hydroxylated monoclinic HfO2(001) surface (7.6 bridging OH/nm²), surface O atom (bonded to H and 2 Hf; donating an H bond to O; 0.3 Å below the adsorbate-free surface's top heavy atom) beside the adsorbed product of the step O-H* + (O)2HfCl2* → (O)3HfCl* + HCl (earlier: HfCl4 binds at O-H and loses Cl as HCl, then the grafted group loses Cl as HCl to another O-H), adsorbed at a surface density of 0.95 × 10¹⁴ per cm² by PBEsol ΔSCF on r2SCAN+rVV10 geometries (remark: its lab check passed, but had no case like this; the product may have lower forms) → core-level O 1s binding energy (from the vacuum level of the adsorbate-free surface, calibrated to one measured line) 536.23 eV, core-level O 1s binding-energy shift (relative to the substrate's own line) 0.83 eV